{"compound": "initially bare a-HfO2 with 15.1 HF adsorbed per nm²", "system": "reaction HF(g) → HF(surface, split or whole), 1.20 nm² cell", "method": "RPBE//r²SCAN+rVV10", "remark": "not checked against measurements; a rebuilt layer, which a real surface needn't reach; one patch of a glass that a learned potential made", "average reaction energy from 10.0 per nm² to this coverage [eV]": -0.51}